{"formula": "Ru1 Si1 Ti1", "sg": "Pnma", "case": "Al replacing Si (AlSi), on 1 of 8 sublattice sites", "xc": "SevenNet-0 (machine-learned potential)", "remark": "doubtful: it relaxed to a cell whose proportions differ from the given one's by over 8%", "substitution energy [eV]": 0.86}
{"formula": "Pt4 S1 Se4 Te3", "sg": "Pm", "case": "neutral Pt-site vacancy (VPt) (site 4 of 4), supercell size: 24 atoms", "xc": "HSE", "density of states within about 0.4 eV of the Fermi level [states/eV per atom]": 0.240}
{"formula": "In4 S1 Se3", "case": "neutral In-site vacancy (VIn) (site 8 of 8) in a sheet, supercell size: 32 atoms", "xc": "GGA-PBEsol", "remark": "doubtful", "ionization potential [eV]": 5.75}
{"formula": "Hf1 Nb1 Si6 Ti1", "sg": "Imm2", "xc": "PET-OMat-S (machine-learned potential)", "remark": "without LO-TO splitting", "top optical phonon [cm⁻¹]": 329}
{"formula": "Bi1 S3 Sb1", "sg": "C2/m", "case": "atomically thin sheet, 2 monolayers", "xc": "PBEsol+D3(BJ)", "calculated smallest direct gap [eV]": 1.065}
{"formula": "Ba1 La2 O12 Sr1 Ti4", "sg": "I4/mmm", "xc": "GGA-PBEsol", "volume [Å³ per atom]": 12.1}
{"formula": "MgHfZn2", "sg": "Fm-3m", "xc": "r²SCAN", "density of states within about 0.2 eV of the Fermi level [states/eV per atom]": 0.273, "mean Fermi velocity [10⁵ m/s]": 6.400}
{"formula": "Re4 Si2 Y1", "sg": "P42/mnm", "case": "Pb replacing Si (PbSi), on 1 of 8 sublattice sites", "xc": "r2SCAN+SOC", "remark": "doubtful: it includes the strain energy of another functional's geometry", "substitution energy [eV]": 4.00}
{"formula": "Cd1 Mg1 S1 Se2 Zn1", "sg": "C2", "xc": "GGA-PBEsol", "mean distance from S to its 4 nearest neighbours [Å]": 2.423, "mean distance from Se to its 4 nearest neighbours [Å]": 2.556}
{"formula": "Cd2 S1 Sn4 Te5", "sg": "Cmmm", "xc": "r²SCAN", "mean distance from Te to its 6 nearest neighbours [Å]": 3.143}
{"formula": "Ag2CuIn4", "sg": "C2/m", "case": "(110) surface, 4.1 Å film", "xc": "PET-MAD-S 1.6 (machine-learned potential)", "surface energy [J/m²]": 0.79}
{"formula": "Mg1 O4 Rh1 Zn1", "sg": "Imma", "case": "In replacing Zn (InZn), on 1 of 4 sublattice sites", "xc": "GGA-PBEsol", "remark": "doubtful", "substitution energy [eV]": -0.62}